Task: estimate the RPBE//rev-vdW-DF2 result for AlH(iPr-amd) adsorbed on Al/Cu-terminated θ-CuAl2(101) (iPr-amd: N,N'-diisopropylacetamidinate) (remark: the same calculation in rev-vdW-DF2 missed its lab check).
Answer: formation energy relative to Al(s), CH₄(g), NH₃(g) and H₂(g) 7.43 eV

Task: estimate the HSE06 ΔSCF on r2SCAN+rVV10 geometries result for a surface Zr atom (bonded to 6 O, and to Cl of the adsorbate; 1.7 Å below the adsorbate-free surface's top heavy atom; one of 2 alike) beside intact adsorbed Si(nPr)Cl3 on hydroxyl-covered monoclinic ZrO₂(1̄11) with a bridging OH density of 4.5 × 10¹⁴ cm⁻² (coverage 0.75 × 10¹⁴ cm⁻²) (remark: its lab check passed, but had no case like this; partly dissociated, with a bond stretched by over 18%; at best metastable, as a reacted form is lower; a bond of the surface opens; less sure for a transition metal in a compound).
Answer: Zr 3d5/2 core-level shift with respect to the substrate line 0.23 eV

Q: What does LAK on r2SCAN geometries give for MgZnO2 (Pmc21) with Al on 12.5% of the Mg sites (2.6×10²¹ cm⁻³) (ordered alloy, periodic array of neutral dopants, at the undoped r2SCAN lattice, no spin-orbit coupling) (remark: not checked against measurements)?
A: The EF relative to the CB edge (undoped host, equal number of excess electrons, jellium countercharge) is 1.561 eV.

Task: estimate the r2SCAN+rVV10//rev-vdW-DF2 result for SiIOC(CH₃)(CHC(CH₃)(O))(ads) → acac(ads) + SiI(ads) on ScSi(010) with Sc/Si termination (axes c < a < b) (acac: acetylacetonate) (remark: the same calculation in rev-vdW-DF2 missed its lab check; close to its periodic image, so may depend on the cell's size; the path may rise further; the barrier may be far too high, as the path may not begin at the reactant's lowest pose; only an estimate, as no saddle converged; further bonds break past the saddle).
Answer: forward barrier Ea,fwd, referenced to the adsorbed reactant 0.86 eV

Q: What does harmonic transition-state theory on RPBE//rev-vdW-DF2 give for the elementary step SiH₃Cl* → SiH₃* + Cl* on RuSi(110) (CsCl structure, Ru/Si termination) precovered with 7.2 Cl nm⁻² (cell cross-section 0.97 nm^2) (remark: the saddle has no imaginary mode on a rigid slab; the surface itself rearranges; the layer rearranges into a higher form than its reference, and a lower one may exist)?
A: The log10 of the backward rate constant in site⁻¹ s⁻¹ at 300 °C and unit coverages is 6.8 and the log₁₀ of the reaction probability per gas-surface collision at 300 °C, without blocking by the layer is -18.1.

Task: estimate the GGA-PBEsol result for randomly distributed substitutional In on Ta sites in elemental tantalum (Im3̄m) (c = 3.0/100 per lattice site).
Answer: shortest In–In distance 2.98 Å, smallest separation between any indium atom and its nearest tantalum neighbour 2.88 Å and shortest Ta–Ta distance 2.73 Å

Task: estimate the ωB97X-D3(BJ) result for the gas-phase protolysis TaH2Cp2F + HF → TaHCp2F2 + H2.
Answer: Ta–H bond distance (reacting bond, first reactant) 1.74 Å, Mayer bond index for the Ta-H bond that reacts in the first reactant 0.84, Ta partial charge in the first reactant (Hirshfeld scheme) 0.40 e, H–F bond length (reacting bond, second reactant) 0.93 Å and H–F Mayer bond order in the second reactant (reacting bond) 0.97

Q: What does GGA-PBEsol give for randomly distributed substitutional Si on Zr sites in zirconium(III) nitride (Fm3̄m) (concentration 12% on the zirconium sublattice, 5.8 per 100 sites overall)?
A: The g(EF), electronic density of states per atom at the Fermi level is 0.32 states/(eV atom).